First-principles data

With ωB97X-D3(BJ), we obtain for gaseous Mo(PMe3)⁺ (sextet, cation of: (trimethylphosphine)molybdenum) a Mo-P distance of 2.494 Å.